Calculated properties

formula & space group & system & theory & remark & result \\
\hline
ordered Mg$_{0.75}$Zn$_{0.25}$O & Pmm2, No. 25 & $\mathrm{Li_{Zn}}$ defect, under +0.75% of biaxial strain in the (010) plane ({0001} on the underlying hexagonal axes), 1 in 4 & DFT-PBEsol & doubtful & net μ$_{spin}$ per cell 0.450 μB; largest local spin magnetic moment μ$_{spin}$ 0.073 μB \\
Ga$_{2}$NP & P$\bar{4}$m2, No. 115 & $\mathrm{O_{N}}$ defect, 1 in 8 & DFT (LDA) & - & substitutional energy -1.93 eV \\
ordered Na$_{0.25}$Li$_{0.75}$H & Pm$\bar{3}$m, No. 221 & - & DFT (LDA) & doubtful: it includes the strain energy of another functional's geometry & formation energy referenced to the Fm$\bar{3}$m phases of NaH and LiH 59.59 meV/atom \\
CuAl$_{3}$ & Pm$\bar{3}$m, No. 221 & (111)-oriented surface, 4.5 Å film & DFT-r2SCAN & - & E$_{vac}$ − E$_{F}$ 4.32 eV \\
ordered Sc$_{0.75}$Al$_{0.25}$N & P$\bar{4}$3m, No. 215 & $\mathrm{Ar_{i}}^{×}$ defect, 32-atom cell & DFT-HSE06 & - & calculated widest DOS gap near the Fermi level E$_{F}$ 2.512 eV; calculated HOMO-LUMO energy gap ΔE$_{HL}$ 2.512 eV \\
AuCrO$_{2}$ & R$\bar{3}$m, No. 166 & (11$\bar{2}$0)-oriented surface, 6.1 Å film & PET-OMat-S (machine-learned potential) & - & surface energy σ 1.21 J/m2 \\
BiSi$_{2}$NbO$_{8}$ & I$\bar{4}$m2, No. 119 & (100)-oriented surface, 3.4 Å film & DFT-PBEsol & - & calculated smallest direct gap 1.194 eV \\
TaNbWC$_{3}$ & I4mm, No. 107 & $\mathrm{W_{Ta}}^{×}$ defect, 30-atom cell & DFT (LDA) & - & average DOS within approximately ±0.4 eV of the Fermi level 0.383 states/eV per atom \\